Simulation summary

formula  space group  functional  long-wavelength index of refraction  high-frequency dielectric constant  refractive index at a wavelength of 589 nm  lowest photon energy with direct absorption coefficient α_dir ≥ 1 μm⁻¹ [eV]  calculated absorption edge offset above Eg [eV]  lowest photon energy with direct absorption coefficient α_dir ≥ 10 μm⁻¹ [eV]
NiLaSb  #216  r2SCAN shifted to the HSE06 gap  4.06  16.5  4.32  1.46  0.78  1.57